{"formula": "tetragonal NbRhPtCu", "sg": "I-4m2", "case": "(100) face, slab thickness = 5.9 Å", "xc": "PBEsol", "specific surface energy [J m⁻²]": 2.81}
{"formula": "hexagonal Ca3PtAl3Sn2", "sg": "P-62m", "case": "(10-10) face, slab thickness = 6.3 Å", "xc": "HISS+SOC", "remark": "doubtful: it includes the strain energy of another functional's geometry", "specific surface energy [J m⁻²]": 0.97}
{"formula": "Ta3O7F", "sg": "Cmmm", "case": "(010) surface, 10.7 Å film", "xc": "HISS", "remark": "doubtful: it includes the strain energy of another functional's geometry", "specific surface energy [J m⁻²]": 1.34}
{"formula": "monoclinic YNbO4", "sg": "P2/c", "case": "(010) face, slab thickness = 10.8 Å", "xc": "r2SCAN", "remark": "doubtful: it includes the strain energy of another functional's geometry", "specific surface energy [J m⁻²]": 1.48}
{"formula": "ZrPd2In", "sg": "P4/mmm", "case": "(110) surface, 7.2 Å film", "xc": "vdW-DF3-opt2", "remark": "doubtful: it includes the strain energy of another functional's geometry", "specific surface energy [J m⁻²]": 1.26}
{"formula": "tetragonal ZrAu2Al2", "sg": "P4/nmm", "case": "(100) face, slab thickness = 6.1 Å", "xc": "HISS", "remark": "doubtful: it includes the strain energy of another functional's geometry", "specific surface energy [J m⁻²]": 1.58}
{"formula": "La4Sc", "sg": "I4/mmm", "case": "(110) surface, 10.2 Å film", "xc": "PBEsol", "specific surface energy [J m⁻²]": 0.91}
{"formula": "orthorhombic Ir5Rh4", "sg": "Immm", "case": "(001) face, slab thickness = 5.7 Å", "xc": "r2SCAN", "specific surface energy [J m⁻²]": 3.04}
{"formula": "cubic CdPo", "sg": "F-43m", "case": "(110) face, slab thickness = 9.5 Å", "xc": "HSE06", "remark": "doubtful: it includes the strain energy of another functional's geometry", "specific surface energy [J m⁻²]": 0.16}
{"formula": "tetragonal YRh2B2C", "sg": "I4/mmm", "case": "(100) face, slab thickness = 9.4 Å", "xc": "LDA", "remark": "doubtful: it includes the strain energy of another functional's geometry", "specific surface energy [J m⁻²]": 2.29}
{"formula": "monoclinic SrGeN2", "sg": "P2_1/c", "case": "(001) face, slab thickness = 13.1 Å", "xc": "optB88-vdW", "remark": "doubtful: it includes the strain energy of another functional's geometry", "specific surface energy [J m⁻²]": 1.34}
{"formula": "tetragonal SrNi2Si2N", "sg": "I4/mmm", "case": "(100) face, slab thickness = 5.7 Å", "xc": "PBEsol", "specific surface energy [J m⁻²]": 1.58}